[r2SCAN-D4//ωB97X-D3(BJ)] Fe(CO)₂⁻ formation through loss of neutral CO in DEA to gaseous Fe(CO)₃ (remark: not checked against measurements; a ground state's spin is unsure): reaction threshold energy from thermochemistry at 0 K = 0.96 eV
[RPBE ΔSCF on r2SCAN+rVV10 geometries] bare RuAl (110) substrate, S atom (in FS; bonded to F, and to 2 Ru of the surface) of reacted SF4 (split into FS (on Ru), F (on Al) and 2 × F (on Al and Ru)), coverage 1.00 per nm² (remark: not checked against measurements; other products may be lower): sulfur 2p3/2 core-electron binding energy shift (ΔCEBE) from S bonded to 4 F in gaseous SF₄, after addition of the work function of the surface without adsorbate = -9.39 eV
[r2SCAN+rVV10] amorphous carbon-doped silicon oxide (SiCOH) with a methyl/Si molar ratio of one third (represented by Si₃₀C₁₀O₅₅H₃₀), reaction Si-O + HF → Si-F + H-O of one molecule with one Si-O bond, at one 1.63 Å bond picked for a low transition state, with the attacked Si bonded to 4 O, and the leaving O to 2 Si at an angle of 127° to the bond (remark: not checked against measurements; the glass is a bond-switching model): insertion energy of the intact molecule from the gas phase to a site beside the bond in the empty glass = -0.55 eV
[optB88-vdW//r2SCAN+rVV10] pristine Mo(110), reaction Mo(CO)6 → Mo(CO)6* (between the inhibitors) at a full inhibitor layer of butylamine (bound by BuNH2 → C4H10N* + ½ H2; 5.9 per nm²), less one molecule per cell,, 1.54 nm² cell (remark: not checked against measurements; the top may be a constrained point on the way into the layer): TS energy relative to separated reactants = 1.13 eV
[r2SCAN+rVV10] pyridine adsorbed on a free monolayer of WS2, coverage 0.72 per nm², intact: slab deformation energy = 0.00 eV, deformation energy of the adsorbate = 0.00 eV, interaction term of the adsorption energy, with adsorbate and surface in their deformed geometries = -0.47 eV, nonlocal dispersion contribution to the adsorption energy = -0.33 eV
[DFT-PBEsol] Mo3 Si1 (Pm3̄n, No. 223), randomly distributed substitutional Mo on Si sites, 6.2 per 100 lattice sites, or 25% of the Si sites: mass per unit volume = 9.48 g cm⁻³, relative volume difference from the pristine crystal with the same number of sites (uncertain by 0.5 percentage points or more) = 2.3 %
[PBEsol on rescaled r2SCAN geometries (VASP)] Si (Fd3̄m, No. 227), sodium interstitial at an intrinsic-type stacking fault with (111) fault plane, charge +1, relative to its lowest site in the bulk (remark: not checked against measurements): E_site at d = 1.6 Å from the fault center (next to 6 Si) = -0.702 eV
[ωB97X-D3(BJ)] gas-phase reaction Hf(CH3)2Cp2 + HOSiH2OSiH2OH → Hf(OSiH2OSiH2OH)(CH3)Cp2 + CH4, second reactant: a molecular model of a pair of neighbouring silanols; surface modeled: silica: H-O Mayer bond order (longer reacting bond in the second reactant) = 0.93
[HSE06 on r2SCAN geometries] reduced-density amorphous InGaZnO₄ (ρ = 5.24 g cm⁻³), Zn atom (bonded to 4 O; 3.07 Å from the defect) at interstitial H (charge -1; as H on metal; nearest metals Zn at 1.6 Å, Zn at 1.7 Å, Ga at 2.7 Å, Zn at 3.1 Å and In at 3.1 Å) (remark: such values missed their lab check; a learned potential made the glass; usually not the lowest form at this charge): QCC C_Q for Zn-67 = 6.7 MHz
[r2SCAN+rVV10] free-standing brookite TiO₂(010) slab with 4 cation layers, indexed on a 9.2 × 5.4 × 5.1 Å cell, bare (remark: not checked against measurements; the k-mesh can miss a band edge): electron affinity E_vac − EC (bulk EC, avg. of both faces) = 4.65 eV
[r2SCAN+rVV10//rev-vdW-DF2] SiO adsorbed on Al-terminated theta-CuAl₂(001) (remark: the same calculation in rev-vdW-DF2 missed its lab check on binding energies): adsorption free energy in the harmonic approximation at 200 °C and 10 Pa = -1.73 eV, adsorption free energy in the harmonic approximation at 300 °C and 10 Pa = -1.47 eV, adsorption free energy in the harmonic approximation at 400 °C and 10 Pa = -1.22 eV
[r2SCAN ΔSCF on r2SCAN+rVV10 geometries] bare GaN (101̄0) substrate, Cl atom (in ClH2Si; bonded to Si, and to Ga of the surface) of reacted SiH2Cl2 (split into ClH2Si (on Ga and N) and Cl (on Ga)), coverage 1.01 per nm² (remark: its lab check passed, but had no case like this; other products may be lower): binding energy Eb of the chlorine 2p3/2 level with respect to the vacuum level of the surface without adsorbates (calibrated to one measured line) = 205.13 eV
[r2SCAN + Landauer transport] bcc Mo(110) / bcc W(110) junction, listed from the bottom up, strained by up to 0.3%, each crystal's close-packed rows turned from the last one's by 32° (remark: this method missed its lab check; an idealized interface): specific resistance = 1.45 fΩ m², mean reflection coefficient for electrons arriving from the bottom Mo layer = 65.3 %, mean probability of electron backscattering into the upper W for incidence from that side = 50.8 %, conductance per area from the Landauer formula = 0.4005 ×10¹⁵ S/m²
[ωB97X-D3(BJ)] gaseous HfClBr2⁺, singlet, cation of: dibromochlorohafnium: Hirshfeld charge of the hafnium atom = 0.98 e, Hirshfeld charge of the chlorine atom = -0.03 e, q_Hirshfeld per Br atom = 0.03 e
[r2SCAN ΔSCF on r2SCAN+rVV10 geometries] bare, unpassivated (001) surface of the monoclinic polymorph of HfO₂, surface Hf atom (bonded to 6 O, and to O of the adsorbate; 1.1 Å below the adsorbate-free surface's top heavy atom) beside reacted acetylacetone (enol) (split into C5H7O2 (on Hf) and H (on O)), coverage 0.95 per nm² (remark: its lab check passed, but had no case like this; the surface is metastable, as it has a lower form; its calibration, in a metal, may not carry over; other products may be lower; less sure for a transition metal in a compound): binding energy Eb of the hafnium 4f7/2 level with respect to the vacuum level of the surface without adsorbates (calibrated to one measured line) = 22.06 eV
[DFT-r2SCAN] amorphous gallium-zinc oxide (1:2 Ga:Zn), Ga atom (bonded to 4 O at 1.81 to 1.89 Å) (the higher in coupling of 2 such), defect-free, quenched sample 1 (remark: such values missed their lab check; a learned potential made the glass): ⁷¹Ga quadrupolar coupling constant C_Q = 11.4 MHz, electric field gradient asymmetry parameter = 0.74